DFT results

| Formula | Space group | Theory | Remark | Enthalpy of mixing ΔH_mix from the R3 end members GaLuO₃ and GaInO₃ [meV atom⁻¹] |
|---|---|---|---|---|
| rhombohedral Ga4 In3 Lu1 O12 | R3 | SevenNet-l3i5 (machine-learned potential) | doubtful: the cell and its end members may not have kept one structure | 3.116 |